HfBr4 adsorbate on the clean (110) surface of tungsten, coverage 0.88 per nm², reacted: split into HfBr2 (on W) and 2 × Br (on W), 2 Br-Hf bonds opened / rev-vdW-DF2 (remark: the same calculation in r2SCAN+rVV10 missed its lab check; other products may be lower) / reactive adsorption energy relative to the gas-phase molecule (negative = exothermic) -3.49 eV
O3 on an initially clean (010) face of NiSi, orthorhombic Pnma cell, shortest axis b, coverage 0.89 per nm², reacted: split into O (on Si) and 2 × O (on Ni and Si), 2 O-O bonds opened / vdW-DF2 (remark: not checked against measurements; the thin slab distorts; the surface is metastable, as it has a lower form; other products may be lower) / reactive adsorption energy relative to the gas-phase molecule (negative = exothermic) -11.75 eV
SiH2Cl2 on Si(100)(2×1) with a single NH2 and a single H on each dimer, the NH2 groups aligned on one side of the row, coverage 0.85 per nm², reacted: split into SiNH4Cl (with NH2 from the surface, unbound) and Cl (on Si), 1 Si-Cl bond opened / r2SCAN+rVV10 (remark: not checked against measurements; other products may be lower) / reactive adsorption energy relative to the gas-phase molecule (negative = exothermic) -0.74 eV
AlEt3 adsorbed on bare Ge(100), with buckled dimers (p(2×2)), coverage 0.78 per nm², reacted: split into AlC4H10 (on Ge) and C2H5 (on Ge), 1 Al-C bond opened / ωB97M-V//r2SCAN+rVV10 (remark: the same calculation in r2SCAN+rVV10 missed its lab check; counts from the monomer, though the vapour can be largely dimers; other products may be lower) / reactive adsorption energy relative to the gas-phase molecule (negative = exothermic) -2.44 eV